Crystal	Symmetry	Method	Remark	Top optical phonon [cm⁻¹]
Cs2SeBr4Cl2	I4/mmm	r2SCAN+rVV10	without LO-TO splitting	247
BaIn2Te2S2	Cccm	r2SCAN+rVV10	without LO-TO splitting	321
SrGe(BO₃)₂	R-3	r2SCAN	without LO-TO splitting	1245
PdGeTeO6	P-31c	r2SCAN	without LO-TO splitting	702
BaFeN₃	Cmcm	r2SCAN	has imaginary modes; without LO-TO splitting	1559
TlV₅S₈	Cm	r2SCAN	without LO-TO splitting	402
Sm₂ReO₅	P4/n	r2SCAN	without LO-TO splitting	779
Te₄O₉	R-3	r2SCAN+rVV10	without LO-TO splitting	802